Computed values

Formula & System & Method & Remark & Interaction energy (3 Å apart) [eV] & Interaction energy (3.25 Å apart) [eV] & Interaction energy (3.5 Å apart) [eV] \\
\hline
an isolated pair of neutral Kr and Ta atoms & lowest electronic state found, relative to the separate atoms & scalar-relativistic Hartree-Fock & not checked against measurements; lacks spin-orbit coupling, which matters here & 0.442 & 0.312 & 0.199 \\